DFT results

* product complex (PC) for the abstraction MoF₆(g) + GeH₃(g) → MoF₅(g) + GeH₃F(g), total electron spin 1/2: ωB97X-D3(BJ) Mo–F separation for the bond that undergoes scission in the reaction 2.19 Å, Mayer bond order (MBO) of the Mo–F bond cleaved during the reaction 0.27, r(Ge–F) for the bond made in the reaction 1.82 Å, Ge-F Mayer bond order (bond formed by the reaction) 0.64